## a C vacancy near the interface of SiO2 on 4H-SiC(11-20), 0.7 Å into the 4H-SiC from interface 1, at a site bonded to 4 Si
TASK results
remark: one site in one model; the defect moves or rebonds away from this site; includes a wider rearrangement of the stack; the same calculation in HSE06 missed its lab check
Fermi level above the 4H-SiC VBM at which charge states +1 and 0 have equal formation energy: 0.21 eV
Fermi level above the 4H-SiC VBM at which charge states 0 and -1 have equal formation energy: 2.49 eV